Computed values

| compound | space group | case | theory | remark | VBM depth below vacuum [eV] |
|---|---|---|---|---|---|
| Ba2Nb2O7 | C2/m | (110) surface, 12.4 Å film | PBEsol | - | 6.17 |
| (100) Na2AgPO4 surface | I-42m | film 4.8 angstroms in thickness | PBEsol | - | 5.23 |
| ordered SnS0.5Se1.5 | P2/m | two-dimensional crystal, 1-layer | vdW-DF-C09 | doubtful | 6.34 |
| (010) GaAlS2Se surface | Cm | film 5.6 angstroms in thickness | WC | doubtful: the cells may differ in a second way, such as a distortion that only some of them made, so their differences needn't come from the stated change | 6.06 |
| AgHS | Aem2 | two-dimensional crystal, 1-layer | MGGAC | - | 5.82 |
| (001) SrHN surface | Pnma | film 11.1 angstroms in thickness | SG4 | - | 2.29 |
| (11-20) NaLiZnTe2 surface | P3m1 | film 13.3 angstroms in thickness | HSE06 | - | 5.37 |
| (010) ScAuSnS2Se surface | Cmcm | film 7.0 angstroms in thickness | r2SCAN+SOC | - | 5.48 |
| (110) SrScAgSSe2 surface | Cmcm | film 7.7 angstroms in thickness | r2SCAN+D3(BJ)-ATM | - | 5.04 |
| GaBNP | - | indium substitutional on gallium (InGa) in a sheet, on 1 of 8 sublattice sites | r2SCAN | - | 5.51 |
| (11-20) Hf2CN4 surface | P-3m1 | film 7.0 angstroms in thickness | PBEsol | - | 5.05 |
| Pb2CdSnSe4 | R3m | (11-20) surface, 8.4 Å film | LDA | - | 4.94 |
| (010) Bi3AsSe3 surface | P21/m | film 10.5 angstroms in thickness | PBEsol | - | 4.77 |
| (010) LiMgInO3 surface | Imm2 | film 4.3 angstroms in thickness | PBEsol | - | 5.44 |
| ZnS2C2O6F6 | R-3 | sheet, 1 layer | r2SCAN+rVV10 | - | 8.17 |
| La6PAs5 | C2/m | (010) surface, 12.9 Å film | HSE06 | - | 3.58 |
| Mg2MnCl6 | - | sulfur substitutional on chlorine (SCl) (next to 1 Mg and 2 Mn) in a sheet, on 1 of 18 sublattice sites | r2SCAN+rVV10 | doubtful | 6.24 |
| (110) In2AlAs3 surface | C2221 | film 5.6 angstroms in thickness | PBEsol | doubtful: the cells may differ in a second way, such as a distortion that only some of them made, so their differences needn't come from the stated change | 4.45 |
| (11-20) KScSe2 surface | P-3m1 | film 13.7 angstroms in thickness | WC | - | 4.38 |
| (010) Cu2ZnSiSSe3 surface | Cm | film 3.8 angstroms in thickness | r2SCAN+rVV10 | - | 5.67 |
| Ga4AlAs5 | Imm2 | (100) surface, 6.0 Å film | r2SCAN | - | 5.34 |
| (11-20) Ga3N2P surface | P3m1 | film 6.8 angstroms in thickness | r2SCAN | - | 5.39 |
| (100) ordered Mg0.4Zn0.6S surface | Imm2 | film 5.8 angstroms in thickness | PBEsol | - | 6.06 |
| (100) SrScIn surface | P4/nmm | film 9.8 angstroms in thickness | r2SCAN | - | 3.17 |